With PBE+D3(BJ), we obtain for a sheet of WSSe [P3m1] (1 layer) an E_form of -0.63 eV per atom.